Computed values

Rb2KGa3F12 in R-3m, #166 was studied in r²SCAN, where its 4p orbital population per Ga atom (occupied states) equals 0.6, its gallium 4p band centre (filled states only, valence band top at zero) equals -2.99 eV, its 2p orbital population per F atom (occupied states) equals 5.7 and its fluorine 2p band centre (filled states only, valence band top at zero) equals -1.33 eV.